InAl3P2Bi2 (Cmm2)
functional: DFT-r2SCAN
remark: without LO-TO splitting
top zone-centre optical mode: 366 cm⁻¹

As₂BaO₈Ti (P-3m1, No. 164)
functional: DFT-PBEsol
remark: without LO-TO splitting
top zone-centre optical mode: 971 cm⁻¹

C₅H₃ClN₂O₂ (P1, No. 1)
functional: rVV10
remark: without LO-TO splitting
top zone-centre optical mode: 3133 cm⁻¹

Cd₃Mg₂SeTe₄ (R3m, No. 160), +1.6% equibiaxial strain in (10-10)
functional: DFT-PBEsol
remark: without LO-TO splitting
top zone-centre optical mode: 290 cm⁻¹

Ag₂Ba₄CoCuN₂ (I4/mmm, No. 139)
functional: SevenNet-l3i5 (machine-learned potential)
remark: without LO-TO splitting
top zone-centre optical mode: 665 cm⁻¹

Sr2Ru4Ge2AsP (Amm2), +2% biaxial strain in the (100) plane
functional: DFT-r2SCAN
remark: without LO-TO splitting
top zone-centre optical mode: 378 cm⁻¹

chromium(VI) fluoride (CrF₆) (R-3, No. 148), P = 2 GPa
functional: vdW-DF3-opt2
remark: without LO-TO splitting
top zone-centre optical mode: 703 cm⁻¹

Lu3GeSe2 (Immm)
functional: DFT-r2SCAN
remark: without LO-TO splitting
top zone-centre optical mode: 213 cm⁻¹